First-principles data

- clean Al(111), surface Al atom (bonded to 9 Al, and to Si of the adsorbate; 0.2 Å above the adsorbate-free surface's top heavy atom) beside intact adsorbed SiHCl3, coverage = 0.91/nm2: r²SCAN+rVV10 (remark: partly dissociated, with a bond stretched by over 18%; at best metastable, as a reacted form is lower) smallest bonded Al–Al distance 2.82 Å, maximum bond distance r_max(Al–Al) 2.95 Å, bond length between surface Al and adsorbate Si 2.51 Å